Computed values

| formula | case | method | remark | direction-averaged optical permittivity |
|---|---|---|---|---|
| polar orthorhombic (Pca21) HfO2 with Ca on 3.12% of the cation sites and Ta on 6.25% of the cation sites | stress-free, one quasi-random Hf29Ta2CaO64 cell | HSE | not checked against measurements | 4.44 |
| P42/nmc tetragonal Hf$_{0.5}$Zr$_{0.5}$O$_2$ containing 12.5% titanium on the metal sites | ε$_{xx}$ = ε$_{yy}$ = -2% referred to the polar phase's (001) plane, this phase's own lowest-energy orientation, one SQS realization, Hf$_{14}$Zr$_{14}$Ti$_4$O$_{64}$ | GGA-PBEsol | not checked against measurements; the tetragonal cell is distorted, and is tetragonal only on average | 5.48 |
| Gd-doped m-Hf$_{0.25}$Zr$_{0.75}$O$_2$ (P21/c), 6.25 cat% Gd, with 1.56% compensating O vacancies | cell and ions relaxed to zero stress, single Zr$_{23}$Hf$_7$Gd$_2$O$_{63}$ SQS cell | r²SCAN | not checked against measurements | 4.70 |
| polar orthorhombic (space group No. 29) Hf$_{0.5}$Zr$_{0.5}$O$_2$ co-substituted with La (6.25% of cation sites) and Y (6.25% of cation sites) plus compensating O-site vacancies (3.12% of O sites) | cell and ions relaxed to zero stress, single Hf$_{14}$Zr$_{14}$La$_2$Y$_2$O$_{62}$ SQS cell | r2SCAN+rVV10 | not checked against measurements | 4.76 |
| ZrO$_2$ (polar orthorhombic, No. 29) doped with Ba and W on 3.12% and 3.12% of the cation sites respectively | cell and ions relaxed to zero stress, single Zr$_{30}$BaWO$_{64}$ SQS cell | r2SCAN+rVV10 | not checked against measurements | 5.10 |
| calcium and molybdenum co-doped HfO$_2$, monoclinic P21/c polymorph, 3.12% and 3.12% of cation sites respectively | cell and ions relaxed to zero stress, single Hf$_{30}$CaMoO$_{64}$ SQS cell | r2SCAN+rVV10 | not checked against measurements | 4.71 |
| polar orthorhombic (Pca21) HfO2 with Sr on 3.12% of the cation sites and Ta on 6.25% of the cation sites | stress-free, one quasi-random Hf29Ta2SrO64 cell | r²SCAN | not checked against measurements | 4.74 |
| tetragonal (P42/nmc) HfO2 with Sr on 6.25% of the cation sites and Mo on 6.25% of the cation sites | stress-free, one quasi-random Hf28Sr2Mo2O64 cell | LDA | not checked against measurements; the tetragonal cell is distorted, and is tetragonal only on average | 5.31 |
| monoclinic (P21/c) ZrO2 with Mg on 6.25% of the cation sites and W on 6.25% of the cation sites | stress-free, one quasi-random Zr28Mg2W2O64 cell | r2SCAN+rVV10 | not checked against measurements | 4.94 |
| tetragonal (P42/nmc) HfO2 with Sr on 3.12% of the cation sites and Mo on 3.12% of the cation sites | stress-free, one quasi-random Hf30SrMoO64 cell | LDA | not checked against measurements; the cell is held, and may deform if free | 5.26 |
| calcium and niobium co-doped ZrO$_2$, monoclinic P21/c polymorph, 6.25% and 12.5% of cation sites respectively | cell and ions relaxed to zero stress, single Zr$_{26}$Nb$_4$Ca$_2$O$_{64}$ SQS cell | GGA-PBEsol | not checked against measurements | 5.42 |
| scandium and phosphorus co-doped Hf$_{0.5}$Zr$_{0.5}$O$_2$, monoclinic P21/c polymorph, 9.38% and 9.38% of cation sites respectively | cell and ions relaxed to zero stress, single Hf$_{13}$Zr$_{13}$Sc$_3$P$_3$O$_{64}$ SQS cell | r2SCAN+rVV10 | not checked against measurements | 4.46 |
| polar orthorhombic (Pca21) Hf0.5Zr0.5O2 with La on 9.38% of the cation sites and V on 9.38% of the cation sites | stress-free, one quasi-random Hf13Zr13La3V3O64 cell | r²SCAN | not checked against measurements; the polar phase is strongly distorted | 4.98 |
| HfO$_2$ (polar orthorhombic, No. 29) doped with Y and W on 12.5% and 6.25% of the cation sites respectively | cell and ions relaxed to zero stress, single Hf$_{26}$Y$_4$W$_2$O$_{64}$ SQS cell | r²SCAN | not checked against measurements | 4.74 |
| tetragonal (P42/nmc) HfO$_2$ co-doped with 6.25 at.% Al and 3.12 at.% Mo (cation basis) | cell and ions relaxed to zero stress, single Hf$_{29}$Al$_2$MoO$_{64}$ SQS cell | HSE | not checked against measurements; the tetragonal cell is distorted, and is tetragonal only on average | 4.34 |
| polar orthorhombic (space group No. 29) HfO$_2$ co-substituted with La (3.12% of cation sites) and Y (3.12% of cation sites) plus compensating O-site vacancies (1.56% of O sites) | cell and ions relaxed to zero stress, single Hf$_{30}$LaYO$_{63}$ SQS cell | GGA-PBEsol | not checked against measurements | 5.10 |